According to r2SCAN meta-GGA, NpNi4Zn (F-43m) has a net spin moment of 0.00 μB/atom.
According to r2SCAN meta-GGA, K2CeS3 (Cmmm) has a net spin moment of 0.00 μB/atom.
According to r2SCAN meta-GGA, Li4MoTc2O12 (Pnma) has a net spin moment of 0.00 μB/atom.
According to DFT (PBE), shandite-type Ni3Pb2Se2 (R-3m) has a net spin moment of 0.00 μB/atom.
At the r2SCAN+U level, CoV2O4 (I41/amd) shows a net spin moment of 0.14 μB/atom. Experiment gives CoV2O4 (spinel, Fd-3m) a saturation moment per atom of 0.171 μB.
At the r2SCAN meta-GGA level, Mg3VO4 (P4/mmm) shows a net spin moment of 0.00 μB/atom.
At the DFT (PBE) level, manganese(II) metaphosphate (C2) shows a net spin moment of 0.00 μB/atom.
At the r2SCAN meta-GGA level, Cs2InGaH4 (Pmma) shows a net spin moment of 0.00 μB/atom.
At the r2SCAN+U level, CoRuO4 (Cmmm) shows a net spin moment of 0.00 μB/atom.
At the r2SCAN+rVV10 level, Tl2PdRuCl6 (Fm-3m) (remark: the magnetic order is undecided) shows a net spin moment of 0.06 μB/atom.
According to r2SCAN meta-GGA, ThTiO4 (I41/amd) has a net spin moment of 0.00 μB/atom.
At the r2SCAN+rVV10 level, MgB2Se4 (I-4) shows a net spin moment of 0.00 μB/atom.
According to r2SCAN+rVV10, CaIrO3-type manganese sesquioxide has a net spin moment of 0.00 μB/atom.
According to r2SCAN+U, Cr2(HF2)F5 (Aem2) has a net spin moment of 0.00 μB/atom.
According to r2SCAN meta-GGA, AuIn2 (I4/mmm) has a net spin moment of 0.00 μB/atom.
At the r2SCAN+rVV10 level, Pt2ThO6 (P21/m) shows a net spin moment of 0.00 μB/atom.
At the r2SCAN+U level, ferric arsenate (P21/c) shows a net spin moment of 0.00 μB/atom.
At the r2SCAN meta-GGA level, LuTiVB6 (P-6m2) shows a net spin moment of 0.00 μB/atom.
At the r2SCAN meta-GGA level, Pd3Cu4Be8 (I4/mmm) shows a net spin moment of 0.00 μB/atom.
According to DFT (PBE), CsCuCl2 (P-6m2) has a net spin moment of 0.00 μB/atom.
According to HSEsol, BaAg2SnTe4 (I222) has a net spin moment of 0.00 μB/atom.
At the r2SCAN+rVV10 level, Tc2OBr4Cl2 (C2/m) shows a net spin moment of 0.00 μB/atom.
According to r2SCAN meta-GGA, CsMgPtF5 (Imma) has a net spin moment of 0.00 μB/atom.
At the r2SCAN meta-GGA level, Cs2KSi2O3(OH)5 (Cm) shows a net spin moment of 0.00 μB/atom.